First-principles data

beta-gallium(III) oxide, Mg-on-Ga substitution adjacent to a Cl-on-O substitution, charge +1, spin 1/2, on the O site with 3 Ga at a mean 1.91 Å and the Ga site with 6 O at a mean 2.00 Å, about C1 symmetry, nucleus: Mg with 5 O at 1.95 to 2.17 Å and 1 Cl at 2.40 Å, part of the defect, 2.17 Å from the atom with the most spin
functional: PBEsol on HSE06 geometries
Voronoi atomic spin population ρ: -0.003 electrons

MgSiO3 glass, reaction Mg-O + H2 → Mg-H + H-O of one molecule with one Mg-O bond, at a typical 2.03 Å Mg–O bond (attacked Mg with CN = 5 to O, leaving O bound to 1 Si + 2 Mg, angles 121° and 124° to the bond), at the saddle point
functional: r2SCAN+rVV10
remark: a learned potential made the glass; other bonds change too
net Bader charge of the magnesium atom under attack: 1.66 e
AIM charge on the departing oxygen atom: -1.56 e
Bader charge of the molecule-derived attacking H: -0.72 e
net Bader charge on the transferring H: 0.64 e

initially bare diamond(100), with symmetric dimers (2×1), then modified (added F: 2.0 per nm²), recoil ejection of F from the surface, PKA: outermost F with 1 F–C bond to the surface, E_PKA = 5.804 eV, direction: outward normal, cell: 1.01 nm², temperature: 0 K, one trajectory
functional: r2SCAN molecular dynamics
peak retarding force on the recoiling fluorine atom: 4.36 eV/Å
vertical rise Δz of F at maximum force: 0.44 Å
θ_exit (from the surface normal, as the F comes clear): 14 °
kinetic energy of F parallel to the surface at the moment of escape: 0.05 eV
instantaneous kinetic energy of the substrate atoms as the F breaks clear: 0.32 eV
greatest atomic displacement in the substrate at the instant the recoiling F escapes: 0.14 Å

reaction Ni(CH2CHCH2)2(g) + 4 SiH2I2(g) → NiSi2(s) + 2 SiI4(g) + 2 CH3CHCH2(g) + 3 H2(g), per Ni(CH2CHCH2)2 consumed
functional: ωB97M(2) with measured sublimation enthalpies and rev-vdW-DF2's formation energy of the solid
remark: the same calculation in ωB97M-V missed its lab check
reaction enthalpy at 298 K: -1.88 eV

α-cristobalite SiO2(101) with 4.9 single silanols per nm², N atom (in C8H21N2Sn; bonded to 2 C and Sn; accepting an H bond from O; one of 2 alike) of the adsorbed product of the step O-H* + Sn(tBu)(NMe2)3 → O-Sn(tBu)(NMe2)2* + HNMe2, coverage 0.61 per nm²
functional: r2SCAN ΔSCF on r2SCAN+rVV10 geometries
remark: its lab check passed, but had no case like this; the product may have lower forms
E_B(N 1s) (adsorbate-free surface E_vac = 0, calibrated to one experimental line): 404.14 eV

wurtzite aluminum nitride, Ge-on-Al substitution adjacent to a Ga-on-Al substitution, charge 0, spin 1/2, about Cs symmetry, nucleus: Al with 4 N at 1.86 to 1.89 Å, 3.19 Å from the atom with the most spin
functional: DD-PBE0 on HSE06 geometries
remark: this charge is never the stable one; the isotropic part lacks core polarization
isotropic hyperfine parameter a for ²⁷Al: 21.6 MHz
axial part b of the aluminum-27 hyperfine interaction (A∥ = A_iso + 2b): 2.09 MHz

Hf0.5Zr0.5O2(100) thin-film capacitor (tetragonal P42/nmc phase, Ni(001) electrodes, short-circuited), 8 cation planes thick, ordered alloy, clamped to the polar phase's lattice, pseudocubic indices, fourfold axis in the plane along the polar phase's long axis, fcc Ni strained to fit the film, abrupt single-domain model
functional: PBEsol on r2SCAN+rVV10 geometries
remark: not checked against measurements
ΔE vs. the same capacitor with a polar film: 80 meV per formula unit
energy relative to the polar capacitor attributable to the two interfaces plus the field: 0.19 J m-2

amorphous Ga-Zn oxide (Ga:Zn = 2:1), O atom (bonded to 3 Ga at 1.84 to 2.02 Å), defect-free, quenched sample 7
functional: DFT (r2SCAN)
remark: such values missed their lab check; a learned potential made the glass
NQCC C_Q for ¹⁷O: 5.71 MHz
EFG tensor asymmetry: 0.40